bare wurtzite ZnO(10-10), surface Zn atom (bonded to 3 O, and to F of the adsorbate; 1.0 Å below the adsorbate-free surface's top heavy atom; one of 3 alike) beside reacted MoF6 (split into F5MoO (with O from the slab, on Zn) and F (on Zn)), coverage 0.75 per nm² | r2SCAN ΔSCF on r2SCAN+rVV10 geometries (remark: its lab check passed, but had no case like this; its calibration, in a metal, may not carry over; other products may be lower) | core-level Zn 2p3/2 binding energy (from the vacuum level of the adsorbate-free surface, calibrated to one measured line) 1026.31 eV